## WMo2Tc3Al in P4/mmm
r²SCAN results
bulk modulus B_0: 267 GPa

## LaIr3B2 in P6/mmm, hexagonal
r2SCAN, for the best-conducting or the mean polarisation results
remark: above a zero of ε1 at 1.35 eV that is too damped to count
first plasmon energy E_p (best-conducting or mean polarisation): 13.45 eV